Relaxed structures from a DFT study of a vacancy of N next to interstitial H in Si3N4 (P63/m)

They can include metastable forms and reference structures, such as a clean host or a free molecule. Learned potentials proposed many of the starting structures, and made any amorphous part.

A periodic cell (HN95Si72, charge +1, net moment 1 μB), relaxed in HSE06:
168
Lattice="0 -13.173 0 11.4082 -6.5865 0 -3.8027 6.5865 11.6245" pbc="T T T"
N 8.626 -15.331 0.725
Si 5.525 -14.605 0.725
Si 10.035 -14.314 0.725
Si 2.316 -14.225 0.727
N 5.22 -12.935 0.724
N 1.379 -11.196 0.728
N 8.964 -11.204 0.724
Si -0.212 -10.498 0.73
Si 7.385 -10.489 0.721
N -0.009 -8.787 0.728
N 4.842 -8.778 0.726
N 7.61 -8.779 0.722
Si 1.576 -8.109 0.726
Si 9.199 -8.105 0.725
Si 6.234 -7.735 0.724
H 3.75 -6.532 0.725
N 1.298 -6.388 0.725
N 9.024 -6.382 0.727
Si 3.61 -5.076 0.724
N 5.255 -4.559 0.724
N 1.049 -2.186 0.725
N 10.403 -17.591 2.184
Si 7.845 -15.848 2.18
N 6.241 -15.13 2.175
N 2.383 -13.36 2.188
N 9.994 -13.373 2.183
Si 5.18 -11.992 2.198
Si 9.792 -11.651 2.181
Si 2.211 -11.616 2.189
N 3.801 -10.963 2.181
N 6.586 -10.993 2.181
Si 4.016 -9.243 2.178
N 2.423 -8.546 2.178
N 10.044 -8.547 2.174
N 6.21 -6.785 2.178
Si 1.302 -5.464 2.204
Si 9.009 -5.439 2.181
Si 6.07 -5.054 2.18
N 2.794 -4.571 2.17
N -0.026 -4.381 2.183
N 7.643 -4.381 2.178
Si 0.207 -2.68 2.188
N 3.792 -2.217 3.512
N 8.621 -15.337 3.634
Si 5.379 -14.695 3.625
Si 10.03 -14.322 3.638
N 5.195 -12.97 3.629
N 1.374 -11.199 3.64
N 8.972 -11.204 3.638
Si -0.216 -10.503 3.646
Si 7.392 -10.493 3.638
N -0.01 -8.792 3.639
N 4.82 -8.754 3.633
N 7.608 -8.78 3.628
Si 1.578 -8.12 3.64
Si 9.2 -8.106 3.633
Si 6.228 -7.737 3.632
N 9.022 -6.381 3.634
N 5.205 -4.605 3.614
Si 3.599 -3.953 3.571
N 1.022 -2.188 3.631
Si 2.418 -1.169 3.631
N 1.34 -6.407 3.651
N 2.791 -4.421 5.048
Si 5.18 -12.019 5.09
Si 2.212 -11.657 5.091
N 3.801 -10.979 5.084
N 6.582 -10.999 5.086
Si 4.011 -9.26 5.086
N 2.421 -8.563 5.089
N -1.413 -6.793 5.093
N 6.197 -6.79 5.083
Si 1.377 -5.437 5.084
Si 8.987 -5.432 5.088
Si -1.594 -5.068 5.09
Si 6.016 -5.066 5.079
N -0.001 -4.392 5.089
N 7.607 -4.389 5.08
Si 0.207 -2.679 5.09
Si 7.81 -2.674 5.082
N -1.374 -1.972 5.084
N 6.217 -1.974 5.072
N 2.4 -0.214 5.076
N -1.019 2.174 5.101
N 8.616 -15.346 6.535
N 5.208 -12.972 6.538
N 1.373 -11.211 6.543
N 8.977 -11.209 6.542
Si 7.393 -10.5 6.539
N 4.813 -8.758 6.539
N 7.602 -8.784 6.536
Si 1.586 -8.11 6.543
Si 9.195 -8.108 6.537
Si -1.385 -7.745 6.542
Si 6.221 -7.741 6.535
N 1.411 -6.384 6.538
N 9.016 -6.382 6.536
N 5.176 -4.616 6.527
Si 3.589 -3.919 6.511
N 1.017 -2.176 6.538
N 3.798 -2.201 6.506
Si 5.39 -1.524 6.533
Si 2.42 -1.158 6.536
Si -0.213 -10.507 6.562
N -0.005 -8.787 6.57
Si 5.182 -12.02 7.99
N 3.804 -10.977 7.992
N 6.585 -11.002 7.991
Si 4.008 -9.26 7.991
N 2.413 -8.563 8.003
N -1.403 -6.801 8.002
N 6.189 -6.791 7.985
Si 1.38 -5.431 7.983
Si -1.59 -5.07 7.991
Si 6.009 -5.067 7.981
N 0 -4.392 7.995
N 2.781 -4.409 7.974
N 7.603 -4.392 7.986
Si 0.21 -2.674 7.992
Si 7.811 -2.679 7.984
N -1.377 -1.974 7.991
N 6.228 -1.972 7.986
N 2.398 -0.206 7.987
Si -2.427 1.15 7.989
Si 2.214 1.519 7.993
N -1.012 2.166 8.025
Si 7.39 -10.503 9.441
N 4.818 -8.751 9.441
N 7.595 -8.792 9.447
Si 1.577 -8.109 9.449
Si -1.385 -7.756 9.446
Si 6.227 -7.735 9.437
N 1.395 -6.383 9.444
N -2.428 -4.612 9.442
N 5.169 -4.616 9.434
Si 3.59 -3.907 9.426
N 1.019 -2.168 9.444
N 3.805 -2.193 9.435
Si -2.224 -1.533 9.437
Si 5.397 -1.52 9.44
Si 2.425 -1.151 9.441
N -2.464 0.18 9.423
N 5.217 0.204 9.444
N -2.782 4.4 9.443
N 1.401 1.979 9.458
Si -0.204 2.633 9.503
N -0.011 -8.804 9.564
Si 5.206 -12.026 10.897
N 3.841 -10.968 10.895
N 6.6 -11.006 10.901
Si 4.043 -9.261 10.894
N 2.438 -8.545 10.899
N -1.419 -6.774 10.889
N 6.191 -6.786 10.893
Si 1.378 -5.405 10.874
Si 5.988 -5.064 10.891
Si -1.591 -5.029 10.892
N -0.001 -4.376 10.897
N 2.784 -4.405 10.885
N 7.579 -4.381 10.891
Si 0.214 -2.656 10.899
Si 7.812 -2.68 10.886
N -1.379 -1.959 10.9
N 6.24 -1.96 10.898
N 2.408 -0.198 10.894
Si -2.501 1.122 10.87
Si 2.267 1.532 10.893
N -1.009 2.015 10.904

A periodic cell (HN95Si72), relaxed in HSE06:
168
Lattice="0 -13.173 0 11.4082 -6.5865 0 -3.8027 6.5865 11.6245" pbc="T T T"
N 3.801 -2.158 0.629
N 8.642 -15.359 0.732
Si 5.412 -14.694 0.712
Si 10.028 -14.317 0.729
N 5.202 -12.979 0.727
N 8.986 -11.215 0.718
Si -0.212 -10.465 0.742
Si 7.387 -10.538 0.711
N 0.01 -8.751 0.732
N 4.82 -8.777 0.729
N 7.591 -8.82 0.743
Si 1.609 -8.085 0.72
Si 9.171 -8.127 0.748
Si 6.228 -7.771 0.739
N 9.032 -6.395 0.743
N 1.468 -6.35 0.7
N 5.192 -4.624 0.716
Si 3.616 -3.886 0.7
N 1.001 -2.173 0.722
Si 2.39 -1.134 0.708
N 1.383 -11.129 0.755
N 10.391 -17.567 2.192
Si 7.821 -15.853 2.179
N 6.231 -15.15 2.171
N 2.38 -13.372 2.172
N 10.002 -13.374 2.183
Si 5.18 -12.024 2.175
Si 9.822 -11.65 2.174
Si 2.208 -11.641 2.188
N 3.803 -10.98 2.184
N 6.589 -11.017 2.175
Si 4.012 -9.264 2.182
N 10.026 -8.566 2.194
N 2.434 -8.543 2.179
N 6.201 -6.8 2.18
Si 1.401 -5.415 2.162
Si 8.997 -5.431 2.19
Si 6.019 -5.072 2.177
N 0.007 -4.39 2.171
N 2.798 -4.383 2.157
N 7.611 -4.396 2.184
Si 0.206 -2.674 2.181
N 8.623 -15.343 3.633
Si 5.395 -14.695 3.62
Si 10.025 -14.32 3.638
N 5.213 -12.971 3.63
N 1.375 -11.201 3.645
N 8.982 -11.198 3.623
Si -0.205 -10.485 3.648
Si 7.396 -10.498 3.624
N 4.823 -8.765 3.632
N 7.607 -8.78 3.637
Si 1.598 -8.095 3.629
Si 9.199 -8.101 3.646
Si 6.226 -7.743 3.636
N 1.419 -6.37 3.615
N 5.182 -4.617 3.628
Si 3.598 -3.91 3.624
N 1.019 -2.176 3.631
N 3.802 -2.192 3.603
Si 2.419 -1.153 3.622
N 0.005 -8.769 3.656
N 9.034 -6.372 3.65
Si 5.19 -12.023 5.084
Si 2.214 -11.66 5.091
N 3.806 -10.984 5.086
N 6.587 -10.992 5.081
Si 4.017 -9.268 5.085
N 2.43 -8.558 5.082
N -1.421 -6.784 5.092
N 6.2 -6.788 5.083
Si 1.38 -5.432 5.077
Si 9.008 -5.415 5.103
Si -1.594 -5.053 5.078
Si 6.02 -5.065 5.083
N 0.001 -4.391 5.077
N 2.79 -4.426 5.075
N 7.613 -4.391 5.089
Si 0.209 -2.675 5.083
Si 7.813 -2.674 5.082
N -1.368 -1.957 5.094
N 6.221 -1.985 5.072
N 2.396 -0.214 5.082
N -1.007 2.21 5.111
N 8.605 -15.344 6.541
N 5.226 -12.985 6.53
N 8.99 -11.128 6.511
Si 7.393 -10.467 6.527
N 4.84 -8.774 6.531
N 7.615 -8.752 6.541
Si 1.61 -8.105 6.543
Si 6.226 -7.732 6.538
N 1.402 -6.39 6.525
N 5.184 -4.628 6.539
Si 3.585 -3.952 6.542
N 1.018 -2.191 6.536
N 3.788 -2.234 6.513
Si 5.368 -1.542 6.518
Si 2.425 -1.184 6.523
N 1.388 -11.211 6.552
Si -0.187 -10.47 6.568
N 0 -8.743 6.633
Si 9.214 -8.086 6.55
Si -1.413 -7.719 6.555
N 9.075 -6.349 6.566
Si 5.218 -12.042 7.99
N 3.838 -11.007 7.985
N 6.604 -10.993 7.987
Si 4.043 -9.29 7.985
N 2.463 -8.591 7.968
N 6.194 -6.792 7.992
N -1.57 -6.71 7.955
Si 1.357 -5.502 8.01
Si 6.031 -5.07 7.99
Si -1.612 -4.992 7.973
N 2.778 -4.48 8.001
N 0.009 -4.407 7.997
N 7.627 -4.393 7.993
Si 0.222 -2.689 7.992
Si 7.759 -2.675 7.974
N -1.362 -1.975 7.996
N 6.17 -2.011 7.966
N 2.435 -0.251 7.974
Si -2.356 1.205 8.016
Si 2.258 1.466 7.981
N -0.968 2.277 8.046
Si 7.391 -10.468 9.446
N 4.846 -8.789 9.444
N 7.616 -8.756 9.447
H -0.601 -8.439 9.446
Si 1.543 -8.35 9.44
Si 6.226 -7.737 9.445
Si -1.711 -7.549 9.444
N 1.3 -6.539 9.439
N -2.423 -4.554 9.445
N 5.194 -4.621 9.442
Si 3.592 -3.952 9.44
N 1.023 -2.188 9.445
N 3.792 -2.235 9.442
Si 5.379 -1.553 9.445
Si -2.192 -1.505 9.446
Si 2.43 -1.18 9.444
N -2.335 0.227 9.445
N 5.251 0.181 9.448
N 1.438 1.803 9.446
Si 0.006 2.771 9.445
N -2.994 4.507 9.444
N -0.967 2.275 10.845
Si 5.218 -12.041 10.905
N 3.838 -11.007 10.908
N 6.604 -10.991 10.907
Si 4.043 -9.29 10.902
N 2.462 -8.592 10.912
N 6.195 -6.792 10.897
N -1.57 -6.71 10.934
Si 1.356 -5.503 10.869
Si 6.031 -5.07 10.893
Si -1.613 -4.992 10.917
N 2.777 -4.481 10.878
N 0.008 -4.407 10.89
N 7.627 -4.393 10.892
Si 0.222 -2.689 10.897
Si 7.759 -2.675 10.914
N -1.362 -1.975 10.897
N 6.171 -2.01 10.924
N 2.436 -0.251 10.913
Si -2.356 1.205 10.874
Si 2.258 1.466 10.91

A periodic cell (HN95Si72, charge -1, net moment 1 μB), relaxed in HSE06:
168
Lattice="0 -13.173 0 11.4082 -6.5865 0 -3.8027 6.5865 11.6245" pbc="T T T"
N 8.642 -15.341 0.727
Si 5.275 -14.711 0.726
Si 10.034 -14.32 0.728
N 5.299 -12.916 0.725
N 1.391 -11.195 0.728
N 8.955 -11.208 0.726
Si -0.191 -10.504 0.73
Si 7.376 -10.485 0.723
N -0.001 -8.785 0.728
N 4.834 -8.774 0.724
N 7.599 -8.771 0.722
Si 1.58 -8.101 0.727
Si 9.19 -8.101 0.724
Si 6.223 -7.731 0.722
H 3.738 -6.504 0.724
N 1.29 -6.378 0.725
N 9.022 -6.375 0.726
Si 3.608 -5.045 0.723
N 5.261 -4.563 0.722
N 0.936 -2.129 0.725
Si 2.586 -1.312 0.725
N 10.413 -17.594 2.182
Si 7.821 -15.817 2.177
N 6.254 -15.123 2.18
N 2.422 -13.388 2.164
N 9.995 -13.374 2.188
Si 5.193 -12.008 2.17
Si 2.223 -11.684 2.171
Si 9.789 -11.649 2.185
N 3.803 -10.97 2.186
N 6.582 -10.963 2.192
Si 4.011 -9.261 2.175
N 9.998 -8.557 2.189
N 2.43 -8.532 2.178
N 6.206 -6.779 2.178
Si 1.293 -5.449 2.205
Si 9.01 -5.427 2.179
Si 6.076 -5.042 2.179
N 2.792 -4.569 2.177
N -0.038 -4.375 2.196
N 7.649 -4.371 2.182
Si 0.187 -2.651 2.158
N 8.636 -15.346 3.642
Si 5.398 -14.696 3.603
Si 10.033 -14.327 3.643
N 5.216 -12.965 3.63
N 1.382 -11.209 3.629
N 8.964 -11.206 3.646
Si -0.2 -10.509 3.639
Si 7.387 -10.485 3.642
N -0.002 -8.793 3.638
N 4.812 -8.75 3.632
N 7.595 -8.77 3.65
Si 1.583 -8.114 3.638
Si 9.185 -8.1 3.638
Si 6.216 -7.732 3.631
N 9.018 -6.373 3.635
N 5.201 -4.613 3.616
Si 3.6 -3.939 3.572
N 1.012 -2.182 3.621
N 3.802 -2.219 3.555
Si 2.423 -1.164 3.591
N 1.336 -6.403 3.652
N 2.79 -4.423 5.05
Si 5.182 -12.021 5.08
Si 2.213 -11.666 5.077
N 3.802 -10.979 5.088
N 6.58 -10.991 5.094
Si 4.009 -9.263 5.085
N 2.424 -8.556 5.089
N -1.41 -6.794 5.099
N 6.192 -6.787 5.086
Si 1.374 -5.434 5.087
Si 8.987 -5.425 5.086
Si -1.595 -5.069 5.094
Si 6.015 -5.061 5.079
N -0.005 -4.389 5.092
N 7.607 -4.387 5.086
Si 0.209 -2.673 5.075
Si 7.813 -2.668 5.084
N -1.38 -1.969 5.086
N 6.224 -1.969 5.076
N 2.398 -0.219 5.067
N -1.013 2.172 5.096
N 8.619 -15.348 6.543
N 5.21 -12.968 6.537
N 1.376 -11.21 6.535
N 8.979 -11.21 6.549
Si 7.395 -10.499 6.545
N 4.816 -8.759 6.537
N 7.604 -8.781 6.543
Si 1.589 -8.107 6.547
Si 9.195 -8.104 6.539
Si 6.221 -7.74 6.536
N 1.41 -6.382 6.54
N 9.013 -6.378 6.535
N 5.173 -4.615 6.528
Si 3.585 -3.914 6.51
N 1.014 -2.176 6.532
N 3.799 -2.198 6.511
Si 5.391 -1.521 6.526
Si 2.419 -1.156 6.522
Si -0.21 -10.506 6.558
N -0.002 -8.788 6.559
Si -1.384 -7.745 6.554
Si 5.184 -12.015 7.988
N 3.805 -10.974 7.987
N 6.59 -11.001 7.996
Si 4.01 -9.256 7.995
N 2.421 -8.558 7.998
N -1.403 -6.807 8.01
N 6.192 -6.789 7.986
Si 1.38 -5.435 7.995
Si -1.588 -5.081 8.004
Si 6.008 -5.064 7.984
N -0.001 -4.393 7.99
N 2.777 -4.403 7.97
N 7.6 -4.387 7.983
Si 0.21 -2.678 7.988
Si 7.812 -2.671 7.999
N -1.375 -1.967 7.991
N 6.223 -1.969 7.984
N 2.391 -0.204 7.978
Si -2.429 1.156 7.989
Si 2.214 1.521 7.988
N -1.01 2.162 8.019
Si 7.405 -10.509 9.448
N 4.833 -8.759 9.436
N 7.604 -8.793 9.446
Si 6.23 -7.74 9.44
N 1.415 -6.379 9.444
N 5.16 -4.617 9.431
Si 3.582 -3.898 9.425
N 1.011 -2.165 9.441
N 3.792 -2.184 9.417
Si -2.22 -1.527 9.441
Si 5.381 -1.514 9.433
Si 2.414 -1.146 9.436
N -2.468 0.185 9.422
N 5.214 0.212 9.441
N -0.001 -8.806 9.519
Si 1.595 -8.11 9.472
Si -1.38 -7.752 9.486
N -2.42 -4.623 9.451
N 1.399 1.971 9.451
Si -0.201 2.647 9.498
N -2.792 4.405 9.454
Si 5.207 -12.014 10.897
N 3.846 -10.958 10.892
N 6.61 -11.008 10.902
Si 4.018 -9.231 10.901
N 2.451 -8.537 10.896
N -1.38 -6.802 10.912
N 6.192 -6.787 10.893
Si 1.391 -5.422 10.904
Si -1.579 -5.097 10.909
Si 5.985 -5.062 10.892
N 0 -4.384 10.891
N 2.78 -4.376 10.878
N 7.567 -4.374 10.879
Si 0.209 -2.675 10.898
Si 7.792 -2.651 10.917
N 6.195 -1.97 10.884
N -1.372 -1.945 10.9
N 2.403 -0.193 10.89
Si -2.51 1.138 10.87
Si 2.273 1.544 10.89
N -1.011 2.017 10.893

A periodic cell (HN95Si72), relaxed in HSE06:
168
Lattice="0 -13.173 0 11.4082 -6.5865 0 -3.8027 6.5865 11.6245" pbc="T T T"
N 8.637 -15.37 0.711
Si 5.426 -14.7 0.702
Si 10.03 -14.336 0.723
N 5.229 -12.972 0.712
N 1.38 -11.2 0.736
N 8.989 -11.227 0.731
Si -0.209 -10.507 0.723
Si 7.421 -10.502 0.709
N 0.003 -8.788 0.725
N 4.885 -8.77 0.722
N 7.744 -8.801 0.657
Si 1.589 -8.097 0.731
Si 6.326 -7.766 0.704
N 9.119 -6.457 0.701
N 1.386 -6.37 0.723
N 5.186 -4.636 0.719
Si 3.602 -3.915 0.725
N 3.841 -2.201 0.726
Si 9.429 -8.216 0.766
N 1.102 -2.199 0.829
Si 2.468 -1.155 0.764
N 6.267 -15.155 2.145
N 10.398 -17.598 2.177
Si 7.845 -15.88 2.17
N 2.428 -13.367 2.207
N 10 -13.389 2.18
Si 5.195 -12.006 2.156
Si 9.832 -11.663 2.187
Si 2.225 -11.644 2.187
N 3.816 -10.963 2.167
N 6.598 -10.979 2.162
Si 4.041 -9.247 2.169
N 2.448 -8.542 2.172
N 6.254 -6.816 2.161
Si 9.019 -5.481 2.162
Si 1.391 -5.438 2.182
Si 6.036 -5.091 2.165
N 0.015 -4.4 2.207
N 2.798 -4.423 2.176
N 7.635 -4.428 2.154
N 10.097 -8.57 2.316
Si 0.263 -2.691 2.265
N 8.645 -15.374 3.631
Si 5.415 -14.688 3.572
Si 10.035 -14.337 3.636
N 5.224 -12.96 3.601
N 1.379 -11.197 3.634
N 8.985 -11.216 3.635
Si -0.21 -10.502 3.631
Si 7.407 -10.5 3.622
N 0.009 -8.787 3.628
N 7.62 -8.788 3.635
N 4.831 -8.749 3.629
Si 1.6 -8.111 3.627
Si 6.245 -7.745 3.627
N 1.41 -6.389 3.63
N 9.022 -6.386 3.646
N 5.192 -4.635 3.615
Si 3.607 -3.918 3.622
N 3.827 -2.198 3.612
Si 9.208 -8.108 3.692
N 1.066 -2.192 3.703
Si 2.45 -1.152 3.654
N 6.247 -1.964 5.009
Si 5.182 -12.002 5.051
Si 2.211 -11.643 5.087
N 3.802 -10.965 5.067
N 6.588 -10.99 5.072
Si 4.015 -9.251 5.077
N 2.428 -8.556 5.082
N -1.417 -6.803 5.094
N 6.206 -6.794 5.08
Si 1.38 -5.437 5.079
Si 8.984 -5.429 5.091
Si -1.593 -5.076 5.092
Si 6.016 -5.071 5.079
N -0.002 -4.396 5.097
N 2.79 -4.426 5.069
N 7.604 -4.39 5.091
Si 0.212 -2.68 5.126
Si 7.826 -2.677 5.09
N -1.371 -1.968 5.142
N 2.397 -0.194 5.097
N -1.02 2.174 5.088
Si 5.369 -1.507 6.407
N 5.194 -12.955 6.494
N 1.369 -11.192 6.538
N 8.974 -11.211 6.542
Si -0.221 -10.496 6.543
Si 7.394 -10.496 6.53
N -0.01 -8.783 6.541
N 4.813 -8.754 6.535
N 7.599 -8.78 6.545
Si 1.581 -8.113 6.531
Si 6.22 -7.738 6.536
N 1.393 -6.39 6.53
N 5.17 -4.622 6.528
Si 3.584 -3.917 6.521
N 3.784 -2.194 6.482
Si 2.406 -1.152 6.539
N 8.613 -15.354 6.566
Si 9.187 -8.095 6.572
Si -1.395 -7.749 6.556
N 8.998 -6.37 6.555
N 1.013 -2.181 6.574
N 6.184 -1.974 7.816
Si 5.186 -12.014 7.958
N 3.8 -10.979 7.981
N 6.587 -10.998 7.982
Si 4.003 -9.259 7.984
N 2.408 -8.569 7.988
N -1.443 -6.808 8.017
N 6.189 -6.788 7.99
Si 1.363 -5.444 7.981
Si -1.607 -5.081 8.001
Si 6.001 -5.061 7.989
N -0.017 -4.401 7.996
N 2.771 -4.435 7.967
N 7.586 -4.371 8.02
Si 0.185 -2.683 8.009
Si 7.76 -2.646 8.027
N -1.389 -1.959 8.019
N 2.372 -0.194 7.985
Si -2.445 1.171 8.005
Si 2.203 1.53 7.988
N -1.033 2.18 7.999
Si 5.257 -1.536 9.179
N 3.704 -2.215 9.337
Si 7.393 -10.5 9.442
N 4.823 -8.774 9.433
Si 1.558 -8.119 9.437
Si 6.221 -7.746 9.438
N 1.399 -6.389 9.438
N 5.155 -4.616 9.443
Si 3.56 -3.932 9.421
Si 2.364 -1.15 9.426
N 5.226 0.175 9.401
N 1.37 1.97 9.448
N -0.053 -8.782 9.453
N 7.604 -8.782 9.452
Si -1.461 -7.747 9.489
N -2.432 -4.623 9.455
N 0.978 -2.169 9.454
Si -2.218 -1.502 9.47
N -2.426 0.226 9.464
Si -0.223 2.67 9.453
N -2.963 4.512 9.553
H 5.998 -2.238 10.179
N 3.824 -11.015 10.891
N 6.59 -11.017 10.889
Si 4.024 -9.29 10.884
N 2.434 -8.58 10.87
N -1.41 -6.792 10.934
N 6.191 -6.798 10.891
Si 1.377 -5.435 10.888
Si -1.591 -5.068 10.909
Si 5.999 -5.08 10.895
N 0 -4.389 10.902
N 2.781 -4.411 10.89
N 7.556 -4.34 10.931
Si 0.214 -2.672 10.916
N -1.369 -1.958 10.915
N 2.422 -0.22 10.884
Si 5.206 1.101 10.886
Si -2.459 1.197 10.909
Si 2.221 1.505 10.893
N -1.03 2.179 10.905
Si 7.681 -2.594 11.108

A periodic cell (HN95Si72, charge -1, net moment 1 μB), relaxed in HSE06:
168
Lattice="0 -13.173 0 11.4082 -6.5865 0 -3.8027 6.5865 11.6245" pbc="T T T"
N 8.633 -15.352 0.717
Si 5.396 -14.698 0.716
Si 10.028 -14.312 0.719
N 5.215 -12.969 0.724
N 1.374 -11.204 0.727
N 8.961 -11.209 0.734
Si -0.209 -10.491 0.725
Si 7.384 -10.507 0.729
N 0.003 -8.769 0.725
N 4.834 -8.76 0.727
N 7.625 -8.801 0.736
Si 9.274 -8.197 0.744
Si 1.584 -8.059 0.718
Si 6.254 -7.75 0.727
N 9.048 -6.435 0.722
N 1.359 -6.335 0.707
N 5.179 -4.622 0.722
Si 3.584 -3.912 0.72
N 3.808 -2.197 0.729
Si 2.406 -1.17 0.733
N 1.027 -2.189 0.767
N 10.392 -17.59 2.178
Si 7.827 -15.86 2.168
N 6.241 -15.149 2.165
N 2.412 -13.374 2.188
N 9.989 -13.376 2.179
Si 5.174 -12.016 2.176
Si 2.21 -11.656 2.179
Si 9.811 -11.647 2.182
N 3.797 -10.967 2.177
N 6.576 -10.996 2.186
Si 4.011 -9.249 2.173
N 2.431 -8.524 2.168
N 6.207 -6.798 2.18
Si 9 -5.464 2.169
Si 1.369 -5.422 2.177
Si 6.019 -5.072 2.172
N -0.01 -4.393 2.208
N 2.788 -4.422 2.179
N 7.618 -4.408 2.163
Si 0.217 -2.678 2.189
N 10.037 -8.576 2.269
N 8.63 -15.357 3.621
Si 5.397 -14.694 3.61
Si 10.026 -14.328 3.626
N 5.209 -12.967 3.627
N 1.375 -11.2 3.634
N 8.969 -11.211 3.639
Si -0.213 -10.5 3.631
Si 7.389 -10.5 3.637
N 0.001 -8.783 3.628
N 4.816 -8.757 3.63
Si 1.59 -8.1 3.628
Si 6.224 -7.742 3.635
N 1.402 -6.379 3.631
N 9.011 -6.383 3.644
N 5.18 -4.621 3.626
Si 3.592 -3.915 3.626
N 3.806 -2.198 3.625
Si 2.423 -1.157 3.635
N 7.598 -8.785 3.654
Si 9.191 -8.109 3.674
N 1.027 -2.182 3.656
Si 5.18 -12.019 5.084
Si 2.211 -11.654 5.087
N 3.801 -10.976 5.083
N 6.582 -10.997 5.091
Si 4.013 -9.261 5.083
N 2.429 -8.553 5.081
N -1.408 -6.793 5.081
N 6.192 -6.793 5.088
Si 1.375 -5.431 5.083
Si 8.983 -5.429 5.09
Si -1.595 -5.068 5.088
Si 6.012 -5.066 5.083
N -0.005 -4.39 5.098
N 2.782 -4.416 5.079
N 7.602 -4.389 5.077
Si 0.209 -2.672 5.1
Si 7.818 -2.673 5.076
N -1.379 -1.97 5.125
N 6.233 -1.969 5.053
N 2.395 -0.205 5.089
N -1.015 2.17 5.087
N 8.636 -15.356 6.519
N 5.208 -12.97 6.53
N 1.38 -11.205 6.543
N 8.976 -11.204 6.542
Si -0.209 -10.502 6.542
Si 7.391 -10.499 6.546
N 0.006 -8.786 6.534
N 4.823 -8.769 6.536
Si 1.595 -8.109 6.538
Si -1.378 -7.744 6.536
Si 6.222 -7.74 6.543
N 1.408 -6.382 6.537
N 9.006 -6.376 6.546
N 5.168 -4.622 6.531
Si 3.586 -3.914 6.533
N 3.796 -2.199 6.52
Si 5.389 -1.524 6.501
Si 2.421 -1.156 6.541
N 7.603 -8.782 6.555
Si 9.194 -8.098 6.566
N 1.015 -2.17 6.553
N 6.236 -1.988 7.906
Si 5.197 -12.05 8.006
N 3.816 -10.994 8.003
N 6.587 -11.002 7.999
Si 4.023 -9.274 7.993
N 2.437 -8.563 7.987
N -1.389 -6.788 7.983
N 6.183 -6.789 7.99
Si 1.371 -5.431 7.989
Si -1.593 -5.07 7.995
Si 6.008 -5.059 7.989
N -0.006 -4.381 7.997
N 2.773 -4.411 7.984
N 7.596 -4.392 7.968
Si 0.208 -2.663 8.008
Si 7.823 -2.677 7.986
N -1.373 -1.937 8.021
N 2.404 -0.211 7.996
Si -2.434 1.167 7.999
Si 2.217 1.515 7.998
N -1.014 2.165 7.99
N 0.006 -8.784 9.436
N 4.829 -8.765 9.444
Si 1.594 -8.112 9.44
Si -1.396 -7.757 9.439
N 1.413 -6.383 9.441
N -2.43 -4.618 9.447
N 5.159 -4.622 9.437
Si 3.581 -3.921 9.441
N 3.822 -2.215 9.436
Si 5.471 -1.61 9.43
Si 2.451 -1.164 9.448
N 1.377 1.965 9.449
N -2.776 4.398 9.408
Si 7.396 -10.491 9.451
N 7.608 -8.769 9.454
Si 6.225 -7.726 9.45
N 1.032 -2.174 9.453
Si -2.219 -1.472 9.467
N 5.245 0.151 9.452
N -2.444 0.253 9.469
Si -0.218 2.675 9.45
N 3.823 -11.004 10.896
N 6.582 -10.987 10.9
Si 4.026 -9.283 10.893
N 2.438 -8.568 10.891
N -1.383 -6.802 10.898
N 6.198 -6.763 10.897
Si 1.37 -5.434 10.895
Si -1.596 -5.082 10.899
Si 6.022 -5.017 10.898
N -0.008 -4.386 10.899
N 2.772 -4.414 10.897
N 7.532 -4.223 10.9
Si 0.211 -2.667 10.902
Si 7.58 -2.273 10.9
N -1.366 -1.936 10.905
H 7.428 -0.748 10.9
N 2.413 -0.215 10.9
Si 5.211 1.109 10.899
Si -2.514 1.285 10.9
Si 2.221 1.511 10.898
N -1.023 2.18 10.897
